{"formula": "substitutional fluorine impurity (F_O) in low-density (5.53 g cm⁻³) amorphous InGaZnO4", "case": "O site originally coordinated by Ga (1.90 Å), two Zn (2.02 and 2.12 Å) and In (2.11 Å)", "xc": "DFT-HSE06", "remark": "a learned potential made the glass; not checked against measurements; one site in one model; one of its charges may have a lower form; the ion has left its site, so it's more like an interstitial near a neutral vacancy; it settled at another place or with other bonds; includes a lasting rearrangement of the glass", "(-1/+1) defect level below the bottom of the conduction band [eV]": -0.51}
{"formula": "GaN (wurtzite), Be content 16.7% and Hf content 16.7% of cation sites", "case": "zero external stress, random alloy modelled by one Ga32Be8Hf8N48 SQS", "xc": "r²SCAN+rVV10", "remark": "this method missed its lab check", "ordinary component of the high-frequency dielectric tensor, E ⊥ c": 5.73, "high-frequency relative permittivity ε∞ along c": 5.91}
{"formula": "Zr(NEtMe)4 adsorbed on hydroxylated β-Ga2O3(010), with 5.8 terminal OH and 5.8 bridging OH per nm²", "case": "coverage 0.49 per nm², reacted: ZrC12H34N4 (with H2 from the surface, on O)", "xc": "RPBE-D3//r²SCAN+rVV10", "remark": "not checked against measurements; other products may be lower", "reactive adsorption energy relative to the gas-phase molecule (negative = exothermic) [eV]": -2.59}
{"formula": "elementary step HCOOH* → COOH* + H* on CO-covered Ru(0001) with 5.9 preadsorbed CO per nm²", "case": "supercell area of 1.02 nm²", "xc": "rev-vdW-DF2", "remark": "not checked against measurements", "ΔE_rxn (species adsorbed separately) [eV]": -0.64}
{"formula": "an Al vacancy near the interface of Si3N4 on the polar faces of Al0.25Ga0.75N", "case": "3.9 Å into the Al0.25Ga0.75N from interface 2, the N face, (000-1), of Al0.25Ga0.75N against Si3N4, at a site bonded to 4 N", "xc": "DFT-HSE06", "remark": "one site in one model", "total spin moment in charge state -2 [μB]": 1, "nearest N–N spacing across the vacancy for q = -2 [Å]": 3.44, "largest Hirshfeld atomic magnetic moment, on N, in charge state -2 [μB]": 0.74}
{"formula": "MoI4(ads) on Si-terminated t-MoSi2(112) (I precoverage = 5.6 nm⁻²)", "case": "supercell area of 1.24 nm²", "xc": "RPBE//rev-vdW-DF2", "remark": "the same calculation in rev-vdW-DF2 missed its lab check on clean surfaces; the surface itself rearranges; an adsorbed state may be short-lived; the search may have missed a lower arrangement of the layer", "adsorption energy E_ads (negative = bound) [eV]": 0.38}
{"formula": "germanium", "sg": "Fd-3m", "case": "cobalt on the germanium site at the undissociated screw dislocation, Burgers vector 1/2⟨110⟩, line along ⟨110⟩, core structure: glide set, reconstructed with a double period, one defect per 16.1 Å of line", "xc": "DFT-r2SCAN", "remark": "this method missed its lab check in Si", "segregation energy to the dislocation with EF at VBM + 0.05 eV, sign chosen so that positive means attraction [eV]": 0.71, "segregation energy to the dislocation with EF at VBM + 0.15 eV, sign chosen so that positive means attraction [eV]": 0.70}
{"formula": "amorphous indium gallium zinc oxide with an atomic ratio of In:Ga:Zn = 1:1:4", "case": "Ga atom (bonded to 4 O; 3.00 Å from the defect) at interstitial H (charge -1; as H on metal; nearest metals Zn at 1.6 Å, Ga at 2.2 Å, Ga at 2.6 Å, Ga at 3.0 Å and Zn at 3.1 Å)", "xc": "DFT-r2SCAN", "remark": "not checked against measurements; a learned potential made the glass; usually not the lowest form at this charge; includes a lasting rearrangement of the glass; without the cell's charged background, about 0.2 eV higher per unit of positive charge; with the core hole its sign may differ", "initial-state Ga 1s binding energy relative to the average for gallium in the defect-free film [eV]": 0.04, "initial-state contribution to the Ga 1s binding energy shift, referenced to the same atom with no defect present [eV]": -0.15}
{"formula": "gas-phase dissociation MnCp(CO)2(PF3)⁻ → MnCp(CO)2 + PF3⁻", "xc": "ωB97M-V//ωB97X-D3(BJ)", "remark": "not checked against measurements; the double hybrid and the other functionals disagree; a ground state's spin is unsure", "0 K dissociation energy [eV]": 2.51}
{"formula": "niobium arsenide", "sg": "I41md", "case": "freestanding 0.69-nm-thick (100)-oriented thin film, 4 atomic planes, ordered array of 2.4 F adatoms per nm² on the upper surface, at 300 K, current flow in the [010] direction", "xc": "RPBE on rescaled r²SCAN geometries", "remark": "not checked against measurements; a slightly lower magnetic state may exist; for the clean film: a slightly lower magnetic state may exist", "ballistic conductance normalized to the clean-film value in the same crystallographic direction": 0.733}
{"formula": "NH2/H-terminated AlN(10-10) (one NH2 on each surface Al, one H on each surface N)", "case": "band of the antisymmetric Al-N stretch of NH bonded to three Al (one mode per cell) at the reacting site after the step N-H* + Hf(NEtMe)4 → N-Hf(NEtMe)3* + HNEtMe, 0.9 nm² surface cell", "xc": "DFT-PBEsol", "remark": "the product may have lower forms", "band position (harmonic approximation) [cm-1]": 662}
{"formula": "amorphous Ga-Zn oxide (Ga:Zn = 1:1)", "case": "O atom (bonded to 1 Ga and 2 Zn; to 1 Ga and 3 Zn without the defect; 2.36 Å from the defect) at interstitial H (charge +1; as a hydroxyl; nearest metals Ga at 2.4 Å, Zn at 2.6 Å, Ga at 2.7 Å, Zn at 2.9 Å and Ga at 3.1 Å)", "xc": "DFT-r2SCAN", "remark": "such values missed their lab check; a learned potential made the glass", "electric quadrupole coupling constant C_Q of the O-17 nucleus [MHz]": 4.84, "asymmetry parameter η of the electric field gradient tensor": 0.75}
{"formula": "gallium(III) nitride", "case": "substitutional Mn on the Ga site complexed with substitutional O on the N site (Mn_Ga–O_N), charge 0, spin 5/2, about Cs symmetry, nucleus: Ga with 4 N at 1.91 to 1.96 Å, 3.16 Å from the atom with the most spin, mean of 2 alike", "xc": "DFT-HSE06", "⁶⁹Ga nuclear quadrupole coupling eQV_zz/h [MHz]": -9.30, "ηQ": 0.38, "site spin magnetisation (Voronoi-cell integration) [electrons]": 0.009, "site-projected net spin of s character (PAW sphere) [electrons]": 0.002, "p-projected spin magnetization within the atom's PAW sphere [electrons]": 0.002, "d-orbital spin population in the atom's PAW sphere [electrons]": 0.002}
{"formula": "monoclinic zirconium dioxide", "sg": "P21/c", "case": "substitutional Pt on the Zr site (Pt_Zr), charge +2, spin 1, about C1 symmetry, nucleus: Zr with 7 O at 2.05 to 2.28 Å, 3.72 Å from the atom with the most spin", "xc": "DFT-HSE06", "remark": "hardly checked against measurements for such a metal; a lower, rearranged state exists; the isotropic part lacks core polarization", "⁹¹Zr dipolar hyperfine term T (A∥ = a_iso + 2T) [MHz]": -1.14}
{"formula": "h-BN", "sg": "P63/mmc", "case": "Be on B's site next to a vacancy of N, at the measured lattice, charge +1, spin 1/2, about Cs symmetry, nucleus: B with 3 N at 1.43 to 1.48 Å, 2.39 Å from the atom with the most spin, mean of 2 alike", "xc": "PBEsol on HSE06 geometries", "remark": "this charge is never the stable one", "¹¹B isotropic HFCC [MHz]": 10.6, "¹¹B anisotropic hyperfine constant b (A∥ = a + 2b) [MHz]": 1.75, "¹¹B quadrupolar coupling constant CQ [MHz]": 3.30, "site spin magnetisation (Voronoi-cell integration) [electrons]": 0.012}
{"formula": "wurtzite AlN with Mg on 25% of the cation sites and Zr on 25% of the cation sites, with the dopants filling adjacent basal planes in turn", "case": "stress-free, Al24Mg12Zr12N48 cell", "xc": "r²SCAN+rVV10", "Bader charge of Al (average) [e]": 2.48}
{"formula": "4H-SiC", "sg": "P63mc", "case": "Mg on Si's site next to Ti on Si's site, on the quasi-cubic site of Si and the quasi-cubic site of Si, net spin 1 μB at charge -1 and 0 μB at charge -2", "xc": "DD-r²SCAN + one-dimensional multiphonon theory with HSE06 coupling", "remark": "from an extrapolated curve; other routes probably dominate; such values missed their lab check badly, and real capture can be far faster", "σp(T = 300 K) for direct multiphonon capture of a hole at a defect of charge -2 [cm²]": 1.2e-16}
{"formula": "rutile stannic oxide", "case": "Ag interstitial (Ag_i), at the energy minimum of the migration path", "xc": "DFT-PBEsol", "remark": "not checked against measurements", "relaxation volume in charge state +2 with the Fermi level at the valence band maximum [Å³]": 14.5, "relaxation volume ΔV_rel of the +2 charge state, Fermi energy at the conduction band edge [Å³]": 31.7}
{"formula": "gaseous Cr(CO)4(SMe2)⁺", "case": "doublet, cation of: tetracarbonyl(dimethyl sulfide)chromium", "xc": "ωB97X-D3(BJ)", "remark": "a ground state's spin is unsure", "Cr Hirshfeld charge [e]": 0.34, "algebraically smallest Hirshfeld charge of an individual carbon monoxide ligand [e]": 0.03, "most positive Hirshfeld charge on a single CO ligand [e]": 0.12, "Hirshfeld charge on the dimethyl sulfide ligand [e]": 0.39, "spin population (Hirshfeld) of the chromium atom": 0.92, "lowest Hirshfeld spin population among the carbonyl ligands": -0.03}
{"formula": "amorphous In-Ga-O with In:Ga = 1:5", "case": "In atom (neighbours O at 2.06, 2.08, 2.18, 2.18 and 2.23 Å; nearest metal Ga at 3.12 Å; 1.93 Å from the defect) at an O vacancy (charge +2; the missing O was bonded to 1 In and 2 Ga; nearest metals In at 1.9 Å, Ga at 2.0 Å, Ga at 2.6 Å, Ga at 2.7 Å and In at 3.3 Å)", "xc": "LAK on r²SCAN geometries", "remark": "such values missed their lab check, which had only other elements; a learned potential made the glass; includes a lasting rearrangement of the glass; the sign means little, as η is near 1", "C_Q (e²qQ/h) of ¹¹⁵In [MHz]": 211, "asymmetry parameter η of the electric field gradient tensor": 0.95}
{"formula": "tungsten carbide", "sg": "P-6m2", "case": "bound P–vacancy pair, with the vacancy on the W site,, 3 C and 1 W around P, counting W vacancy formation relative to pure W, P supplied by PH3 with loss of H2", "xc": "RPBE on rescaled r²SCAN geometries", "remark": "not checked against measurements", "solution energy E_sol excluding zero-point energy [eV]": 5.54, "dissolution energy with r2SCAN zero-point correction [eV]": 5.36}
{"formula": "single H atom adsorbed on Mo(211)", "xc": "transition-state theory on r²SCAN+rVV10", "remark": "this method missed its lab check on barriers; the slab's magnetism may be an artefact", "per-path rate constant for hopping in the direction with the second-lowest barrier at 25 °C [s⁻¹]": 170000, "per-path rate constant for hopping in the direction with the second-lowest barrier at 100 °C [s⁻¹]": 6.3e+06, "per-path rate constant for hopping in the direction with the second-lowest barrier at 250 °C [s⁻¹]": 4e+08, "per-path rate constant for hopping in the direction with the second-lowest barrier at 400 °C [s⁻¹]": 4.1e+09}
{"formula": "Nb4N3", "sg": "I4/mmm", "case": "Cd interstitial (Cd_i)", "xc": "RPBE on r²SCAN geometries", "remark": "not checked against measurements", "Cd defect formation energy (reference: elemental bulk Cd) [eV]": 7.01}
{"formula": "amorphous indium gallium zinc oxide with an atomic ratio of In:Ga:Zn = 3:1:1", "case": "O atom (bonded to 4 In; 3.72 Å from the defect) at an O vacancy holding one H (charge -1; as H on metal; the missing O was bonded to 2 In, 1 Ga and 1 Zn; nearest metals Zn at 2.0 Å, Ga at 2.1 Å, In at 2.3 Å, In at 2.5 Å and In at 3.2 Å)", "xc": "DFT-r2SCAN", "remark": "such values missed their lab check; a learned potential made the glass; it may ionize in a larger cell; metals trap two of the electrons, and in HSE06 such forms are almost never as stable as charge +1", "electric quadrupole coupling constant C_Q of the O-17 nucleus [MHz]": 3.92, "asymmetry parameter η of the electric field gradient tensor": 0.42}